formula & symmetry & system & method & result & expt. \\
\hline
zinc-blende GaP & - & - & r²SCAN & percentage of the positive CTE contribution offset by negative-Grüneisen modes at room temperature (r2SCAN) 7 %; fully quasi-harmonic mean linear thermal expansivity at room temperature computed with r2SCAN 5.3 ×10⁻⁶ K⁻¹; maximum coefficient of linear thermal expansion in any direction at room temperature (r2SCAN) 5.2 ×10⁻⁶ K⁻¹; minimum principal CTE α_min at room temperature (r2SCAN) 5.2 ×10⁻⁶ K⁻¹; lowest axial thermal expansivity at room temperature from DFT with the r2SCAN functional 5.2 ×10⁻⁶ K⁻¹ & linear thermal expansion coefficient 5.3 10⁻⁶/K (zincblende, single crystal, 300 K, n-type, 1-8e16 cm-3) \\
AgInMg2Se4 & Pmn21 & temperature: 600, bands: hse06, carriers: electrons, doping: 19 & AMSET without the carriers' screening of phonons (r2SCAN's bands fitted to HSE06's, with spin-orbit coupling) & AMSET thermopower at n = 10¹⁹ cm⁻³ and T = 600 K -183 μV/K; AMSET-calculated power factor (PF) at 600 K, maximised over electron concentration 3.7 μW/(cm K²); AMSET power factor at 600 K and optimal electron doping along the most favourable axis 3.9 μW/(cm K²); best-to-worst-axis S²σ ratio at 600 K from AMSET, at the electron concentration that maximizes the best-axis S²σ 1.1; zT_max (n-type, 600 K, assumed κ_lat) 0.19 & - \\
Rh2Th5(2 0 -1) surface & C2/c & - & r²SCAN & specific surface energy 1.18 J/m^2 & - \\
K2Sr2Si2O7 & P-31m & - & r²SCAN & theoretical density 3.62 g/cm³; energy above the lowest-energy combination of other phases 52 meV per atom; cohesive energy (E_coh) 5.55 eV/atom & - \\
Pd3Te & I-4 & - & r2SCAN, from the optical spectrum & conduction-electron plasma energy 2.12 eV & - \\
Al7Ca6O16 & I-43d & - & r2SCAN+rVV10 & compression modulus 107 GPa & - \\
AlBCu2S4 & I-4 & - & r²SCAN & r2SCAN Boltzmann-transport lattice thermal conductivity κl along the best-conducting direction at room temperature 8.03 W/m·K; increase in κL from natural abundance to isotopically pure at room temperature in r2SCAN 0.74 % & - \\
α-O8V2Zn3(0 1 0) surface & - & - & r²SCAN & specific surface energy 0.75 J/m^2 & - \\
Ga2PSb & I-42d & - & AMSET without the carriers' screening of phonons (r2SCAN's bands fitted to HSE06's, with spin-orbit coupling) & μh (AMSET, 600 K) 149 cm²/Vs; maximum p-type power factor at 600 K from AMSET 39.8 μW/(cm K²); Seebeck coefficient calculated with AMSET at 600 K and a hole concentration of 10¹⁹ cm⁻³ 350 μV/K; ZT_max (p-type, T = 600 K, κph assumed) 1.04; AMSET-calculated p-type mobility at 600 K along the axis with the second-highest mobility 140 cm²/Vs; polar optical phonon scattering rate of holes in the pure crystal at 600 K 22.8 per ps & - \\
BiInNi2O6 & R3 & - & r²SCAN & heat of formation -1.27 eV/atom & - \\
N6WZr3 & Iba2 & - & r²SCAN & total magnetic moment per atom 0.00 μ_B/atom & - \\
BaIn2As2 & P2/m & - & r2SCAN's bands fitted to HSE06's (with spin-orbit coupling) & HSE06 band gap of the underlying bands, including spin–orbit coupling 0.61 eV & - \\
BiO5RbSr2(0 0 1) surface & P21/c & - & r2SCAN+rVV10 & specific surface energy 0.69 J/m^2 & - \\
Ag2BeGeSe4 & I-4 & - & r2SCANh & heat of formation -0.45 eV/atom & - \\
Se5Y2 & Cmcm & - & r2SCAN+rVV10 & theoretical density 5.93 g/cm³; energy above the lowest-energy combination of other phases 17 meV per atom; cohesive energy (E_coh) 4.74 eV/atom; total DOS at the Fermi energy 0.14 per eV per atom & - \\
Ca2CuSi & Amm2 & - & r²SCAN & theoretical density 2.96 g/cm³; energy above the lowest-energy combination of other phases 61 meV per atom; cohesive energy (E_coh) 3.54 eV/atom; total DOS at the Fermi energy 0.47 per eV per atom & - \\
Ca2MgO7Si2 & P-421m & - & DD-RSH-CAM & calculated DD-RSH-CAM minimum direct gap minus fundamental gap 0.51 eV & - \\
BiScO4 & P2/c & - & HSE06 & calculated electronic band gap 2.62 eV & - \\
NaCu3O2 & Ibam & - & r2SCAN+U & calculated Eg^dir 1.38 eV & - \\
NPr2(01-12) surface & P-3m1 & - & r²SCAN & specific surface energy 0.84 J/m^2 & - \\
wurtzite OZn & - & - & DD-RSH-CAM with spin-orbit coupling & calculated DD-RSH-CAM minimum direct gap minus fundamental gap 0.00 eV & - \\
CaPd2Ga & P63/mmc & - & revTPSS & heat of formation -0.68 eV/atom & - \\
BaCd4Ge2 & P42/mnm & spin-orbit: if heavy & linear response in r2SCAN & λ 0.84 & - \\
La6N5 & C2/m & - & r²SCAN & theoretical density 6.70 g/cm³; energy above the lowest-energy combination of other phases -1 meV per atom; cohesive energy (E_coh) 5.73 eV/atom; total DOS at the Fermi energy 0.31 per eV per atom & - \\
PtAg8 & I4/mmm & - & the bands' velocities (r2SCAN, with PBEsol's spin-orbit correction) & plasma frequency (r2SCAN, with any SOC correction) 6.41 eV & - \\
Ba4Mn3O10 & Cmce & - & r2SCAN+U & heat of formation -2.61 eV/atom & - \\
HfZr3N4 & P-3m1 & - & revTPSS & heat of formation -1.88 eV/atom & - \\
Sb2Sc3Se & Immm & - & the bands' velocities (r2SCAN, with PBEsol's spin-orbit correction) & ħω_p (r²SCAN) 3.70 eV & - \\
AlBiO6Te & P-31c & - & r2SCAN+rVV10 & theoretical density 6.87 g/cm³; energy above the lowest-energy combination of other phases 2 meV per atom; cohesive energy (E_coh) 4.78 eV/atom & - \\
Ag2AsLiSe4 & I-42m & - & r2SCAN+rVV10 & total magnetic moment per atom 0.00 μ_B/atom & - \\
SeTeZn2 & R3m & - & HSE06+D3 & calculated Eg^dir 1.58 eV; calculated band gap with SOC 1.29 eV; theoretical density 5.64 g/cm³; energy above the lowest-energy combination of other phases 30 meV per atom & ZnSe0.5Te0.5 (alloy, F-43m): band gap 2.12 eV \\
S3SeZn4 & P-43m & - & HSE06 & heat of formation -0.94 eV/atom & - \\